DFT results

## Zr4Al3 (P6/mmm)
r2SCAN results
remark: metallic, and in good metals electrons carry most of the heat
κ_e (Wiedemann–Franz, 300 K): 32 W/(m·K)
B/G: 1.30
v_l: 6.52 km/s
v_t: 4.02 km/s
average acoustic velocity: 4.43 km/s
Debye temperature T_D: 488 K
amorphous limit of the lattice thermal conductivity: 1.1 W/(m·K)

## GaIr₂LaGe (#129)
r2SCAN results
Im ε_inter at ħω = 0.5 eV: 47
Im ε_inter at ħω = 0.75 eV: 30
Im ε_inter at ħω = 1 eV: 20
Im ε_inter at ħω = 1.25 eV: 17
Im ε_inter at ħω = 1.5 eV: 23
Im ε_inter at ħω = 2 eV: 15